Computed values

| Compound | Symmetry | Case | experiment | Functional | Remark | Result |
|---|---|---|---|---|---|---|
| FeNi3Zn3O8 | R-3m | - | - | PBE+U | - | heat of formation -1.4 eV per atom |
| rutile tin dioxide | - | under +1.2% shear between [100] and [001] | unstrained SnO2 (rutile, P42/mnm): highest zone-centre phonon = 776 cm⁻¹ (B2g Raman) | AM05 | without LO-TO splitting | top zone-centre optical mode 717 cm⁻¹ |
| Ti3TaAl8 | Imm2 | -2% biaxial strain in the (010) plane | - | PBEsol | - | atomic volume 15 Å^3/atom |
| hexagonal Ba3SeTe2 | P-6m2 | - | - | PBEsol | - | heat of formation -1.8 eV per atom |
| PbMgSeTe | P3m1 | - | - | WC | - | atomic volume 34 Å^3/atom |
| antiperovskite Co3ZnC | - | in the MgCo3C lattice | - | PBEsol | - | net magnetic moment μ 0.2 Bohr magnetons per atom |
| hexagonal Pd2La | P6/mmm | - | - | PBE | - | average DOS within approximately ±0.2 eV of the Fermi level 0.587 states/eV per atom; average vF 4.372 10⁵ m/s |
| hexagonal AlB2N2P | P-6m2 | - | - | r2SCAN+D3(BJ) | doubtful: it includes the strain energy of another functional's geometry | heat of formation -0.3 eV per atom |
| tetragonal VCu2LaBa2O8 | P4/mmm | - | - | r²SCAN | doubtful | average DOS within approximately ±0.4 eV of the Fermi level 0.158 states/eV per atom |
| tetragonal InGeSbTe4 | I-4m2 | at 6 GPa | InGeSbTe4 (trigonal) at ambient pressure: density = 6.4722 g/cm³ (X-ray density from lattice parameters) | PBEsol | - | unit-cell parameter a 5.798 Å; unit-cell parameter c 11.30 Å; volumetric mass density 7.168 g/cm3; average nearest-neighbour interatomic distance 2.845 Å; shortest Sb nearest-neighbour distance 2.899 Å; longest Sb bond length in the first coordination shell 3.009 Å |
| WC-type niobium nitride | - | (10-10)-plane biaxial strain: +2.4%, cell clamped out of plane | - | PBEsol | - | average nearest-neighbour interatomic distance 2.240 Å; shortest Nb nearest-neighbour distance 2.240 Å; longest Nb bond length in the first coordination shell 2.259 Å |
| monoclinic In4Te5S | Cm | - | - | PBEsol | - | conduction-band effective mass 0.09 m_e |